HSE06 on r²SCAN geometries gives a Zn atom (bonded to 5 O; to 4 O without the defect; 2.54 Å from the defect) at interstitial H (charge -1; as a hydroxyl; nearest metals Zn at 2.2 Å, In at 2.5 Å, Zn at 2.5 Å, Zn at 2.6 Å and Zn at 2.7 Å) in In-Zn-O in the amorphous phase (In:Zn at. ratio 1:2) (remark: such values missed their lab check; a learned potential made the glass; it may ionize in a larger cell; metals trap two of the electrons, and in HSE06 such forms are almost never as stable as charge +1; includes a lasting rearrangement of the glass) a zinc-67 quadrupolar coupling C_Q of -12.6 MHz.
LAK on r²SCAN geometries predicts that a Zn atom (bonded to 4 O; 3.44 Å from the defect) at an O vacancy (charge 0; the missing O was bonded to 2 Ga and 1 Zn; nearest metals Zn at 1.5 Å, Ga at 1.8 Å, Ga at 2.1 Å, Zn at 3.1 Å and Zn at 3.3 Å) in In-Ga-Zn oxide (amorphous, 1:1:2 metal atomic ratio) (remark: such values missed their lab check; a learned potential made the glass; includes a lasting rearrangement of the glass) has a zinc-67 quadrupolar coupling C_Q of -11.4 MHz.
DFT-r2SCAN gives a Zn atom (bonded to 4 O; 3.25 Å from the defect) at interstitial H (charge -1; as H on metal; nearest metals Zn at 1.6 Å, Zn at 1.7 Å, Zn at 2.9 Å, Zn at 3.2 Å and Zn at 3.2 Å) in In-Zn-O in the amorphous phase (In:Zn at. ratio 1:5) (remark: such values missed their lab check; a learned potential made the glass; usually not the lowest form at this charge; includes a lasting rearrangement of the glass) a zinc-67 quadrupolar coupling C_Q of 27.1 MHz and a quadrupolar asymmetry parameter η_Q of 0.75.
HSE06 on r²SCAN geometries predicts that a Zn atom (bonded to 4 O; 3.79 Å from the defect) at an O vacancy holding one H (charge +1; as H on metal; the missing O was bonded to 1 In, 1 Ga and 2 Zn; nearest metals Zn at 1.9 Å, Zn at 2.0 Å, Ga at 2.4 Å, In at 2.4 Å and Zn at 2.9 Å) in In-Ga-Zn oxide (amorphous, 1:3:6 metal atomic ratio) (remark: such values missed their lab check; a learned potential made the glass) has a zinc-67 quadrupolar coupling C_Q of 24.2 MHz.
r²SCAN with semicore states gives a Zn atom (bonded to 4 O at 1.93 to 2.18 Å) in In-Ga-Zn oxide (amorphous, 2:1:2 metal atomic ratio) (quenched structure 5, no defects) (remark: such values missed their lab check; a learned potential made the glass) a zinc-67 quadrupolar coupling C_Q of -20.3 MHz.
HSE06 on r²SCAN geometries predicts that a Zn atom (bonded to 4 O; 2.92 Å from the defect) at an O vacancy holding one H (charge +1; as H on metal; the missing O was bonded to 2 In, 1 Ga and 1 Zn; nearest metals Ga at 1.7 Å, In at 2.2 Å, In at 2.5 Å, Zn at 2.5 Å and Ga at 3.2 Å) in In-Ga-Zn oxide (amorphous, 2:1:3 metal atomic ratio) (remark: such values missed their lab check; a learned potential made the glass) has a zinc-67 quadrupolar coupling C_Q of -21.3 MHz.
LAK on r²SCAN geometries gives a Zn atom (neighbours O at 1.94, 1.98 and 2.02 Å; H at 1.60 Å; nearest metal Zn at 2.65 Å; 1.6 Å from the defect) at an O vacancy holding one H (charge -1; as H on metal; the missing O was bonded to 1 Ga and 2 Zn; nearest metals Zn at 1.3 Å, Zn at 2.0 Å, Ga at 2.7 Å, Ga at 3.2 Å and Ga at 3.4 Å) in Ga-Zn-O in the amorphous phase (Ga:Zn at. ratio 1:2) (remark: such values missed their lab check; a learned potential made the glass; metals trap two of the electrons, and in HSE06 such forms are almost never as stable as charge +1) a zinc-67 quadrupolar coupling C_Q of 19.5 MHz and a quadrupolar asymmetry parameter η_Q of 0.72.
r²SCAN with semicore states predicts that a Zn atom (bonded to 5 O at 1.99 to 2.23 Å) in Ga-Zn-O in the amorphous phase (Ga:Zn at. ratio 1:5) (quenched structure 6, no defects) (remark: such values missed their lab check; a learned potential made the glass) has a zinc-67 quadrupolar coupling C_Q of -11.8 MHz.
LAK on r²SCAN geometries gives a Zn atom (bonded to 4 O; 3.19 Å from the defect) at an O vacancy (charge +2; the missing O was bonded to 3 Ga; nearest metals Ga at 2.0 Å, Ga at 2.1 Å, Ga at 2.7 Å, Ga at 2.7 Å and Zn at 3.2 Å) in Ga-Zn-O in the amorphous phase (Ga:Zn at. ratio 5:1) (remark: such values missed their lab check; a learned potential made the glass) a zinc-67 quadrupolar coupling C_Q of -27.4 MHz.
r²SCAN with semicore states gives a Zn atom (bonded to 4 O at 1.94 to 2.01 Å) (the lower in coupling of 2 such) in Ga-Zn-O in the amorphous phase (Ga:Zn at. ratio 1:1) (quenched structure 8, no defects) (remark: such values missed their lab check; a learned potential made the glass) a zinc-67 quadrupolar coupling C_Q of -14.8 MHz.
LAK on r²SCAN geometries gives a Zn atom (bonded to 5 O; to 4 O without the defect; 3.37 Å from the defect) at an O vacancy (charge +2; the missing O was bonded to 1 In, 1 Ga and 1 Zn; nearest metals Ga at 2.0 Å, Zn at 2.3 Å, In at 2.8 Å, Ga at 3.1 Å and Zn at 3.1 Å) in In-Ga-Zn oxide (amorphous, 1:4:1 metal atomic ratio) (remark: such values missed their lab check; a learned potential made the glass; includes a lasting rearrangement of the glass) a zinc-67 quadrupolar coupling C_Q of -13.0 MHz.
LAK on r²SCAN geometries predicts that a Zn atom (bonded to 4 O; 3.27 Å from the defect) at an O vacancy holding one H (charge -1; as H on metal; the missing O was bonded to 1 In, 1 Ga and 1 Zn; nearest metals Ga at 1.5 Å, Zn at 1.7 Å, In at 2.3 Å, Zn at 3.0 Å and Zn at 3.3 Å) in low-density a-InGaZnO4 model with ρ = 5.24 g·cm⁻³ (remark: such values missed their lab check; a learned potential made the glass; it may ionize in a larger cell; metals trap two of the electrons, and in HSE06 such forms are almost never as stable as charge +1) has a zinc-67 quadrupolar coupling C_Q of 20.2 MHz.
LAK on r²SCAN geometries gives a Zn atom (bonded to 4 O at 1.88 to 1.98 Å) in In-Zn-O in the amorphous phase (In:Zn at. ratio 2:1) (quenched structure 8, no defects) (remark: such values missed their lab check; a learned potential made the glass; the sign means little, as η is near 1) a zinc-67 quadrupolar coupling C_Q of 16.0 MHz.
LAK on r²SCAN geometries predicts that a Zn atom (bonded to 4 O; 3.36 Å from the defect) at an O vacancy (charge 0; the missing O was bonded to 3 Ga; nearest metals Ga at 1.4 Å, Ga at 2.2 Å, Ga at 2.8 Å, Zn at 3.3 Å and Ga at 3.3 Å) in amorphous Ga-Zn oxide (Ga:Zn = 2:1) (remark: such values missed their lab check; a learned potential made the glass) has a zinc-67 quadrupolar coupling C_Q of 21.0 MHz.
HSE06 on r²SCAN geometries gives a Zn atom (bonded to 5 O; 2.59 Å from the defect) at an O vacancy holding two H (charge +2; as one H on metal and a hydroxyl; the missing O was bonded to 2 In and 2 Zn; nearest metals In at 1.9 Å, Zn at 2.1 Å, Zn at 2.2 Å, Ga at 3.1 Å and In at 3.2 Å) in In-Ga-Zn oxide (amorphous, 1:1:4 metal atomic ratio) (remark: such values missed their lab check; a learned potential made the glass) a zinc-67 quadrupolar coupling C_Q of 17.7 MHz.
HSE06 on r²SCAN geometries gives a Zn atom (bonded to 4 O; 3.33 Å from the defect) at an O vacancy (charge +2; the missing O was bonded to 4 Zn; nearest metals Zn at 1.9 Å, Zn at 2.1 Å, Zn at 2.4 Å, Zn at 2.9 Å and Zn at 2.9 Å) in In-Zn-O in the amorphous phase (In:Zn at. ratio 1:3) (remark: such values missed their lab check; a learned potential made the glass) a zinc-67 quadrupolar coupling C_Q of -6.7 MHz.
LAK on r²SCAN geometries gives a Zn atom (bonded to 5 O; 3.97 Å from the defect) at interstitial H (charge +1; as a hydroxyl; nearest metals Ga at 2.4 Å, Zn at 2.7 Å, In at 2.7 Å, Ga at 2.8 Å and In at 3.2 Å) in In-Ga-Zn oxide (amorphous, 3:2:1 metal atomic ratio) (remark: such values missed their lab check; a learned potential made the glass) a zinc-67 quadrupolar coupling C_Q of -14.6 MHz.
LAK on r²SCAN geometries predicts that a Zn atom (bonded to 5 O and 1 H; to 5 O without the defect; 2.13 Å from the defect) at interstitial H (charge -1; as H on metal; nearest metals Zn at 1.7 Å, Zn at 1.7 Å, Zn at 2.1 Å, In at 3.4 Å and Zn at 3.5 Å) in In-Zn-O in the amorphous phase (In:Zn at. ratio 1:1) (remark: such values missed their lab check; a learned potential made the glass; usually not the lowest form at this charge; includes a lasting rearrangement of the glass) has a zinc-67 quadrupolar coupling C_Q of 28.2 MHz.